Task: estimate the BLYP result for a neutral Y-on-Pd antisite (YPd) (site 2 of 3) in Y3Pd4 (space group R-3) (28-atom supercell, Pd-rich conditions) (remark: doubtful: it includes the strain energy of another functional's geometry).
Answer: defect formation energy 4.13 eV

Task: estimate the DFT (PBEsol) result for an AgCuIn4(100) slab (space group I422) (10.1 Å slab).
Answer: work function φ 4.08 eV